We ran PBEsol on monoclinic AgSbSe [C2/m, No. 12] and found that its lowest optical phonon at the zone centre (negative if imaginary) is 33.55 cm⁻¹.